Computed values

La2Co3Ir3Rh4 [Imm2]; optPBE-vdW (remark: doubtful: it includes the strain energy of another functional's geometry); mixing energy relative to LaIr3Rh2 and LaCo3Rh2 in the P6/mmm structure -8.463 meV per atom